First-principles data

formula & system & method & remark & result \\
\hline
free pair of neutral tantalum and platinum atoms & lowest-energy state found, classical scattering from the repulsive branch, as a function of c.m. collision energy & scalar-relativistic Hartree-Fock & not checked against measurements & momentum-transfer cross section at 100 eV 5.26 Å²; momentum-transfer cross section at 300 eV 3.57 Å²; momentum-transfer cross section at 1000 eV 2.17 Å²; momentum-transfer cross section at 3000 eV 1.29 Å² \\
Al$_2$Br$_6$ as a crystalline solid & molecular solid, P21/c, 2 f.u. per primitive cell & PBE0-D4//rev-vdW-DF2 & the same calculation in rev-vdW-DF2 missed its lab check on differences between like compounds; melting and decomposition are ignored; a very soft mode may overstate the entropy and pressure & decadic logarithm of the saturation pressure p$_{sat}$ in Pa at 25 °C -2.1; decadic logarithm of the saturation pressure p$_{sat}$ in Pa at 50 °C -0.7; decadic logarithm of the saturation pressure p$_{sat}$ in Pa at 100 °C 1.4; decadic logarithm of the saturation pressure p$_{sat}$ in Pa at 150 °C 3.0; sublimation temperature T$_{sub}$ at a vapour pressure of 1 mmHg 394 K \\
two-layer H-MoTe$_2$ slab with parallel orientation and AbA-BcB stacking order & planes listed from the bottom, A/B/C for anions, vertical displacement field given as D/ε0, positive values point upward, atomic coordinates frozen & LDA & not checked against measurements & out-of-plane electronic sheet polarizability divided by ε_0 (slope of the potential step as a function of field) 12.65 Å \\
amorphous SiO$_2$ surface with an OH density of 4.1 nm⁻² & reaction [C4H9O3P]H* + MoO2Cl2 → [C4H9O3P]MoO2Cl* + HCl at a full inhibitor layer of butylphosphonic acid (bound by BuPO3H2 + OH* → PC4H10O3* + H2O; 3.4 per nm²), less one molecule per cell,, 1.45 nm² surface unit cell & rev-vdW-DF2//r²SCAN+rVV10 & not checked against measurements; a chelated product may be lower; one patch of a glass that a learned potential made; the slab has a lower form & energy of the adsorbed products relative to the separated reactants -0.53 eV; reaction energy from the separated reactants to the separated products -0.07 eV \\
a free-standing (101) film of 5 cation layers cut from tetragonal (P42/nmc) Hf0.5Zr0.5O2 & indexed on a 3.6 × 3.6 × 5.2 Å cell, Hf and Zr in alternate planes, at +1.5% biaxial strain, bare & r²SCAN+rVV10 & not checked against measurements & bulk energy change from the unstrained monoclinic (P21/c) phase to the parent crystal at the slab's strain 105.0 meV per cation \\
the reaction CNH* → CN* + H* on Ru(10-11) & - & rev-vdW-DF2 & this method missed its lab check & E$_{TS}$ − E$_{IS}$, with the adsorbed reactant as initial state 0.76 eV \\
a-InGaZnO$_4$ obtained at a quenching rate of 3 K ps⁻¹ & Ga atom (bonded to 5 O at 1.89 to 1.98 Å), pristine structure from quench run 7 & r²SCAN & such values missed their lab check; a learned potential made the glass & ⁷¹Ga quadrupolar coupling constant C_Q -14.8 MHz; η (EFG) 0.68 \\
Ce:HfO$_2$ in the non-polar Pbcn phase, 9.38% Ce on cation sites & zero stress, one Hf$_{29}$Ce$_3$O$_{64}$ special quasirandom structure (SQS) & r²SCAN+rVV10 & - & effective coordination number of Ce 6.0; mean interatomic distance from Ce to its bonded neighbors 2.246 Å; effective coordination number of Hf 5.8; mean interatomic distance from Hf to its bonded neighbors 2.083 Å; effective coordination number of O 2.9; mean interatomic distance from O to its bonded neighbors 2.092 Å \\